crystal & symmetry & case & method & remark & result & experimental value \\
\hline
Mg3CdO4 & Pmmm & - & r2SCAN & - & volume 10.4 Å³/atom & - \\
BiO(AsO$_{4}$) & C2/c & - & r2SCAN+rVV10 & - & energy of formation -1.07 eV/atom & - \\
Fr$_{2}$Si$_{4}$O$_{9}$ & P6$_{3}$/m & - & DD-r2SCANH with spin-orbit coupling & - & excess of the least direct gap over the band gap by DD-r2SCANH 0.37 eV & - \\
TiAl & Pmma & - & r2SCAN & - & largest atomic moment 0.59 μB; magnetisation 0.00 T; size of the spin polarisation at Fermi level 0.00 %; lead of parallel spins over the best other order -22 meV per magnetic atom & - \\
Cs$_{2}$K$_{2}$MgIn$_{2}$As$_{4}$ & Pban & - & r2SCAN+rVV10 & - & net moment 0.00 μB/atom & - \\
TiO$_{2}$-II & Pbcn & - & r2SCAN & - & Young's modulus 247 GPa & TiO2 (phase not stated): Young's modulus = 283 GPa (298 K, isotropic average from single-crystal elastic constants) \\
Ca$_{2}$ErTaO$_{6}$ & Pc & - & HSE06 & without LO-TO splitting & top optical phonon 766 cm-1 & - \\
RaZrS$_{3}$ & Pnma & - & r2SCAN & - & electronic permittivity by r2SCAN 8.39 & - \\
Li$_{2}$Zn$_{3}$SnS$_{6}$(203) slab & P-42$_{1}$m & - & r2SCAN & perhaps lowered by a distortion & surface energy 0.62 J/m2 & - \\
FeCoSn$_{2}$ & P2/m & - & r2SCAN & - & volume 17.7 Å³/atom & - \\
ThSi & Cmcm & - & r2SCAN+rVV10 & - & shear modulus 37 GPa; Young's modulus 100 GPa & - \\
Bi$_{2}$NiO$_{6}$ & P4$_{2}$/mnm & - & r2SCANh & - & volume 12.4 Å³/atom & - \\
orthorhombic BiNbO$_{4}$ & - & - & PBEsol & - & shear modulus 33 GPa; Young's modulus 88 GPa & - \\
CuMn$_{7}$Si$_{16}$O$_{40}$ & P1 & - & r2SCAN+U & - & energy of formation -2.74 eV/atom & - \\
Gd$_{2}$YO$_{3}$ClF$_{2}$ & P-3m1 & - & r2SCAN+rVV10 & - & computed least direct gap 2.53 eV & - \\
Cs$_{3}$Nb$_{9}$Sb$_{7}$ & P-6m2 & spin-restricted & r2SCAN+rVV10 & - & density 6.58 g/cm³; cohesive energy 4.72 eV/atom; states at Fermi level 0.65 per eV per atom & - \\